Simulation summary

Compound & Symmetry & Case & Functional & Remark & Result & experiment \\
\hline
CsHPd & No. 63 & - & r2SCAN meta-GGA & - & volume 27 Å³ per atom & - \\
FeCoRhGa & F-43m & - & r2SCAN meta-GGA & - & maximum magnetic moment on an individual atom 3.20 μB; net magnetization 1.16 T; magnitude of the spin polarisation P at the Fermi energy 93 %; energy advantage of parallel spin alignment over the best alternative arrangement 205 meV per magnetic atom & - \\
B$_2$Li$_2$Mn$_3$O$_7$ & No. 9 & - & PBEsol+DMFT at 600 K, paramagnetic & - & largest DMFT instantaneous on-site magnetic moment (z component) 4.86 μB; maximum persistent local magnetic moment along one axis in the paramagnetic state (DMFT) 4.8 μB; paramagnetic DFT+DMFT gap 4.1 eV & - \\
Cs$_2$Mn$_3$Te$_4$ & No. 72 & double counting: following, kelvin: 600 & PBEsol+DMFT at 600 K, paramagnetic & - & paramagnetic DFT+DMFT gap 2.6 eV; maximum persistent local magnetic moment along one axis in the paramagnetic state (DMFT) 4.8 μB; largest DMFT instantaneous on-site magnetic moment (z component) 4.79 μB & - \\
fluorite-type F$_2$Sr & - & - & r²SCAN+rVV10 & - & crystallographic density D$_x$ 4.36 g/cm3; E$_{coh}$ 5.52 eV atom⁻¹ & density 4.24 g/cm³ (theoretical full density), cohesive energy 5.306 eV per atom \\
FIPb & No. 129 & - & DFT (PBE) & - & computed lowest direct bandgap 2.44 eV & - \\
O$_8$OsP$_2$Tl & No. 147 & - & r2SCAN meta-GGA & - & crystallographic density D$_x$ 5.57 g/cm3; signed distance to the hull of all other phases (positive above) 5 meV atom⁻¹; E$_{coh}$ 5.12 eV atom⁻¹ & - \\
Mn$_4$PdRh$_4$Sb & No. 12 & - & r²SCAN+rVV10 & - & volume 15 Å³ per atom & - \\
Au$_3$KPt$_2$ & No. 191 & - & r2SCAN meta-GGA & - & volume 21 Å³ per atom & - \\
GeLi$_2$O$_6$Te & No. 146 & - & r²SCANh & - & total magnetic moment per atom 0.0 μB/atom & - \\
BOs$_2$Re & No. 156 & non-spin-polarized & r2SCAN meta-GGA & - & crystallographic density D$_x$ 19.44 g/cm3; E$_{coh}$ 7.64 eV atom⁻¹; total density of states (TDOS) at E$_F$ 0.39 per eV per atom & - \\
LaMoO$_6$SrTi & No. 4 & - & r2SCAN meta-GGA & - & formation energy per atom -3.1 eV atom⁻¹ & - \\
YTiSi & P4/nmm & - & r²SCAN+D4 & - & maximum magnetic moment on an individual atom 0.70 μB; net magnetization 0.09 T; magnitude of the spin polarisation P at the Fermi energy 31 %; energy advantage of parallel spin alignment over the best alternative arrangement 39 meV per magnetic atom & - \\
CdLu$_8$O$_{16}$Sr$_3$ & No. 6 & - & HSE06 hybrid DFT & - & formation energy per atom -3.3 eV atom⁻¹ & - \\
BeCoO$_2$ & No. 33 & - & r²SCAN+U & - & degree of spin polarisation of a current flowing in the best direction 0.0 %; maximum altermagnetic splitting ΔE$_{max}$ 0.00 eV; average AM spin splitting 0.000 eV; stabilization energy of the best altermagnetic state over the best non-altermagnetic state -2.4 meV per magnetic atom & - \\
As$_2$Li$_2$Si & No. 122 & - & r2SCAN meta-GGA & - & total magnetic moment per atom 0.0 μB/atom & - \\
Mn$_6$Na$_5$P$_2$Sb$_4$ & No. 139 & - & DFT (PBE) & - & crystallographic density D$_x$ 4.43 g/cm3; signed distance to the hull of all other phases (positive above) 132 meV atom⁻¹; E$_{coh}$ 2.98 eV atom⁻¹; total density of states (TDOS) at E$_F$ 0.29 per eV per atom & - \\
Cr3PtN & Pm-3m & - & DFT (PBEsol) & - & crystallographic density D$_x$ 10.92 g/cm3; total density of states (TDOS) at E$_F$ 1.01 per eV per atom & - \\
AgBa$_2$O$_8$P$_2$ & No. 12 & - & HSE06 hybrid DFT & - & computed bandgap energy 2.2 eV & - \\
Ni$_5$PtTi$_2$ & No. 63 & - & r2SCAN meta-GGA & - & crystallographic density D$_x$ 10.02 g/cm3; signed distance to the hull of all other phases (positive above) 9 meV atom⁻¹; total density of states (TDOS) at E$_F$ 0.16 per eV per atom & - \\
CeFe3Pd12 & R-3m & - & r2SCAN meta-GGA & - & volume 15 Å³ per atom & - \\
CuKNpS$_3$ & No. 63 & - & r2SCAN meta-GGA & - & total magnetic moment per atom 0.5 μB/atom & - \\
AlCu & No. 123 & - & r2SCAN meta-GGA & - & formation energy per atom -0.2 eV atom⁻¹ & AlCu (C2/m): formation enthalpy -9.8 kcal/mol (298 K) \\
OPThTi & No. 129 & - & r²SCAN+rVV10 & - & volume 17 Å³ per atom & - \\
K$_3$O$_3$RbZn & No. 1 & - & r2SCAN meta-GGA & - & crystallographic density D$_x$ 3.13 g/cm3; signed distance to the hull of all other phases (positive above) 39 meV atom⁻¹; E$_{coh}$ 2.99 eV atom⁻¹ & - \\
CaK$_2$O$_{12}$P$_4$ & No. 82 & - & G0W0 with the Bethe-Salpeter equation (from r²SCAN) & estimated for the indirect exciton, with the direct one at 8.46 eV & computed optical energy gap from BSE on top of G0W0 8.32 eV & - \\
AuNaS & No. 67 & - & r²SCAN+rVV10 & - & total magnetic moment per atom 0.0 μB/atom & - \\
Cl$_6$K$_2$Th & No. 139 & - & r²SCAN+rVV10 & - & formation energy per atom -2.5 eV atom⁻¹ & - \\
CaHo$_2$S$_4$ & No. 62 & - & r²SCANh & - & formation energy per atom -2.5 eV atom⁻¹ & - \\
LiLuO$_6$Si$_2$ & No. 15 & - & G0W0 from r²SCAN & - & computed direct–fundamental quasiparticle gap difference (G₀W₀, electron–hole interaction neglected) 0.00 eV & - \\
γ-F$_6$Na$_2$U & - & - & r2SCAN meta-GGA & - & formation energy per atom -3.6 eV atom⁻¹ & - \\
Ba$_2$IrLuO$_6$ & No. 225 & - & r2SCAN meta-GGA & - & energy release (−ΔE) on reactive uptake of CO$_2$ 1.50 eV per molecule; first-step CO$_2$ uptake by mass 7.5 % & - \\